Calculated properties

Formula & System & Functional & Remark & Average reaction energy per adsorbate (uncoated surface and gas as reference, negative = favourable) [eV] & Work function Φ of the uncoated substrate [eV] \\
\hline
adsorbate-free Cu(100) surface & ordered monolayer of the carboxylic acid C12H24O2 (R-COOH → RCOO* + ½ H2, R = undecyl), 3.94 molecules per nm², 1 per cell & BEEF-vdW on rev-vdW-DF2 geometries & not checked against measurements & -1.26 & 4.73 \\